[r2SCAN] 2H-AlN, S dopant on a N site adjacent to a Ga dopant on an Al site (SN–GaAl), charge state -1 (remark: such values missed their lab check, which had only other elements): average initial-state Al 2p core-level shift (CLS, binding-energy scale) from pristine bulk for 2 atoms in the shell 2.9 Å from the defect center, lower in value of the shell's 2 environments = -0.04 eV, Al 2p BE shift vs. defect-free bulk in the initial-state approximation (single atom 2.9 Å from the defect centre, higher-valued of 2 environments at this distance) = 0.01 eV, initial-state Al 2p core-level shift ΔEB with respect to the perfect crystal for the atom at 3.0 Å from the defect centre = -0.47 eV, average change in aluminum 2p binding energy from its perfect-crystal value for 2 atoms 3.2 Å from the defect center (initial-state approximation) = -0.74 eV, average initial-state Al 2p core-level shift (CLS, binding-energy scale) from pristine bulk for 2 atoms in the shell 3.4 Å from the defect center, lower in value of the shell's 2 environments = -0.83 eV, initial-state ΔEB(Al 2p) w.r.t. perfect crystal (avg. of 2 atoms at r = 3.4 Å from defect center, higher-valued of 2 site types at this r) = -0.51 eV
[r2SCAN] alpha-Al₂O₃ [R-3c], Mg dopant on an Al site adjacent to a C dopant on an O site (MgAl–CO), charge state +1 (remark: such values missed their lab check, which had only other elements): initial-state Al 2p core-level shift ΔEB with respect to the perfect crystal for the atom at 2.1 Å from the defect centre = 0.24 eV, initial-state Al 2p core-level shift ΔEB with respect to the perfect crystal for the atom at 2.3 Å from the defect centre = -0.05 eV, initial-state Al 2p core-level shift ΔEB with respect to the perfect crystal for the atom at 2.8 Å from the defect centre = 0.59 eV, initial-state Al 2p core-level shift ΔEB with respect to the perfect crystal for the atom at 3.2 Å from the defect centre = 0.62 eV, initial-state Al 2p core-level shift ΔEB with respect to the perfect crystal for the atom at 4.8 Å from the defect centre = 0.63 eV